DFT results

1. NpS (Fm-3m): DFT-r2SCAN mass per unit volume 9.84 g/cc
2. rhombohedral Rb₃Pm₃PaS₈ (R3̄m): r2SCAN+rVV10 absolute local spin moment on Pa with SOC included and 4f moments omitted 0.87 μB, net non-4f spin moment including spin–orbit interaction 0.95 μB per formula unit
3. ScFeNiP2 (I-4m2): DFT-r2SCAN unscreened Drude plasma frequency ħω_p 4.09 eV, minimum principal-axis bare plasma energy ħω_p,min 3.71 eV, lowest plasmon energy 19.71 eV, solar energy absorption of an opaque layer 48 %, visible light transmittance of a 10 nm film 29 %, spectral width of the hyperbolic regime 0.00 eV
4. hexagonal Ti₆SnBi₂ (P6̄2m): DFT-r2SCAN absorption cross section per particle volume (C_abs/V) for a small sphere immersed in water, 400 to 700 nm 17 μm²/μm³, absorption cross section per particle volume (C_abs/V) for a small sphere immersed in water, 700 to 1350 nm 4.7 μm²/μm³
5. orthorhombic Ag₃PdF₈ (C222): DFT-r2SCAN V/N 17.2 Å³/atom
6. trigonal K₃U₂ZrO₉ (P3m1): DFT-HSE06 calculated direct band gap 2.87 eV
7. tetragonal NbPd₆Al (P4/mmm): DFT-r2SCAN absorption cross section per particle volume (C_abs/V) for a small sphere immersed in water, 400 to 700 nm 9.3 μm²/μm³, absorption cross section per particle volume (C_abs/V) for a small sphere immersed in water, 700 to 1350 nm 2.6 μm²/μm³
8. monoclinic praseodymium aluminum borate (C2/c): DFT-r2SCAN E_form -3.06 eV/atom